Computed values

Compound	Method	Shortest nearest-neighbor distance across the interface [Å]	Interfacial dipole energy [eV]
L12 VRh3(110)/orthorhombic Na2S5(011) junction	r2SCAN+rVV10	2.25	0.595